Formula & Symmetry & Case & Theory & Remark & Result \\
\hline
IrRhSnZn & F-43m & - & MACE-MPA-0 (machine-learned potential) & - & bulk modulus 181 GPa \\
N2TiW & P3m1 & (11-20) slab, d_slab = 6.1 Å & DFT (r2SCAN) & - & work function 3.60 eV \\
BMg2Pd2Pt4 & - & film, in (101) orientation,, ~9 Å thick ({111} of the parent cubic lattice), outermost Mg replaced by Ag & DFT (LDA) & - & computed band gap 0.00 eV \\
IrRh3 & I4/mmm & (100) surface, 3.8 Å film & MS-B86bl & - & work function 4.99 eV \\
Ag2Li3Lu & C2/m & - & hybrid DFT (HSE06) & - & formation energy -0.09 eV/atom \\
CuTe4Zr2 & Fd-3m & - & DFT (r2SCAN) & - & density of states within about 0.4 eV of the Fermi level 0.466 states/eV per atom \\
thulium(III) hydride (TmH3) & P63/mmc & Sr_Tm center, 1 of 6 replaced & DFT (PBEsol) & - & spin polarisation near the Fermi level -92.21 %; net spin moment of the cell 8.692 μB; largest spin moment on one atom 1.661 μB \\
TaSi2C3 & P3m1 & (11-20) surface, 8.5 Å film & DFT (PBEsol) & - & surface energy 1.35 J/m2 \\
Sc6ReO12 & R-3 & neutral He interstitial, 38-atom cell & hybrid DFT (HSE06) & - & computed widest gap near the Fermi level 1.809 eV; computed gap between filled and empty levels 1.596 eV; net spin moment of the cell 2 μB; largest spin moment on one atom 0.544 μB \\
HfSeHBr & - & neutral Hf vacancy in a sheet, 36-atom cell & DFT (r2SCAN) & doubtful & ionization potential 6.57 eV \\
CaGaRhY & Amm2 & (010) slab, d_slab = 8.1 Å & BEEF-vdW & - & density of states within about 0.2 eV of the Fermi level 0.631 states/eV per atom \\
BiCdCl6K & P312 & neutral V_Cl center, vs. pure elements, 27 atoms/cell & mBEEF & doubtful: it includes the strain energy of another functional's geometry & formation energy 3.00 eV \\
AgBHg2Se4 & I-4 & (100) slab, d_slab = 14.4 Å & hybrid DFT (HSE06) & - & ionization potential 5.97 eV \\
Zr2TaSnSe8 & - & neutral Ta-on-Zr antisite (site 1 of 2) in a sheet, 36-atom cell & MS-B86bl & - & density of states within about 0.4 eV of the Fermi level 0.221 states/eV per atom \\
Mo3PtS2Se2Te4 & Cm & - & WC & doubtful: it includes the strain energy of another functional's geometry & energy of mixing from Mo3PtS4Te4 and Mo3PtSe4Te4 in the R3m structure 4.699 meV/atom \\
Au4Y & C2/m & (001) slab, d_slab = 9.4 Å & hybrid DFT (HSE06) & - & computed band gap 0.00 eV \\
Co3Fe4 & R-3m & - & DFT (LDA) & doubtful: it includes the strain energy of another functional's geometry & formation energy 0.09 eV/atom \\
BiGa8Se7 & P-3m1 & mid pair & r²SCAN+D3(BJ)-ATM & doubtful: the cell, or its vacuum, may be too small for this result & interaction energy of the pair (negative for attraction) -0.158 eV \\
CoPt3 & R-3m & (11-20) slab, d_slab = 13.6 Å & DFT (r2SCAN) & - & density of states within about 0.2 eV of the Fermi level 0.966 states/eV per atom; spin polarisation near the Fermi level -25.72 %; largest spin moment on one atom 2.309 μB \\
Ta3Sn & P4/mmm & Bi substituting for Sn, 1 in 8 & DFT (r2SCAN) & - & density of states within about 0.4 eV of the Fermi level 0.659 states/eV per atom \\
CrGe & - & (10-10) film, about 12 Å thick & DFT (PBEsol) & - & density of states within about 0.2 eV of the Fermi level 0.975 states/eV per atom \\
CaGa2La2Ni4 & C2/m & (110) slab, d_slab = 7.6 Å & DFT (r2SCAN) & - & work function 2.81 eV \\
CoNi5Zn6 & Cmmm & (010) slab, d_slab = 17.4 Å & SOGGA & - & work function 4.74 eV \\
NbSi6TaW & Fmm2 & - & DFT (PBEsol) & - & bulk modulus 202 GPa \\
BaPdZn2 & Cmcm & Pt_Pd center, 1 of 8 replaced & DFT (r2SCAN) & - & substitution energy -0.50 eV \\
AuCuPt4 & P4/mmm & (101) slab, d_slab = 10.7 Å & DFT (r2SCAN) & - & mean distance to the nearest neighbour 2.629 Å; distance between the film's outermost nuclei 9.646 Å; shortest distance between two atoms 2.560 Å \\
In5Sn6 & C2/m & - & PET-OMAD-S (machine-learned potential) & doubtful: it relaxed to a cell whose proportions differ from the given one's by over 8%; without LO-TO splitting & highest zone-center phonon 139 cm-1 \\
AuIn3Ni2Y3 & P31m & neutral O_i center, 27 atoms/cell & DFT (PBEsol) & - & density of states within about 0.4 eV of the Fermi level 0.582 states/eV per atom \\
Al2MoN2Zr3 & P3m1 & (11-20) slab, d_slab = 4.8 Å & DFT (PBEsol) & - & work function 3.44 eV \\
Ti5TaN6 & C2/m & neutral He interstitial, 36-atom cell, from the pure elements & PET-OMat-S (machine-learned potential) & - & formation energy 3.33 eV \\
Br4I2Rb2Te & I4/m & neutral V_I center, vs. pure elements, 36 atoms/cell & GAM & doubtful: it includes the strain energy of another functional's geometry & formation energy 1.10 eV \\
orthorhombic CKNS & - & (010) slab, d_slab = 6.6 Å & HSE06@PBE & - & ionization potential 6.86 eV \\